DFT results

## CoRuCu4 (No. 123)
AM05 results
remark: doubtful: it includes the strain energy of another functional's geometry
formation energy from the elements: 0.88 eV per atom

## β-Y2Si2O7 (C2/m), -2% biaxial strain in the (100) plane
HSE06@PBE results
calculated lowest direct band-gap energy E_dir: 6.614 eV